## isolated slab with 12 metal-atom layers built from bulk P42/nmc Hf₀.₅Zr₀.₅O₂ in the (110) orientation, clean slab, Hf and Zr on alternating planes, indexed to a 3.6 × 3.6 × 5.2 Å bulk cell
r²SCAN+rVV10 results
remark: not checked against measurements; it may have no barrier to the lower form; only metastable
tensile (+) or compressive (−) surface stress along the cell's 5.06 Å axis: 2.39 N/m
tension-positive surface stress at right angles to the cell's 5.06 Å side: 7.70 N/m
unsigned shear surface stress along the cell's 5.06 Å side: 0.81 N/m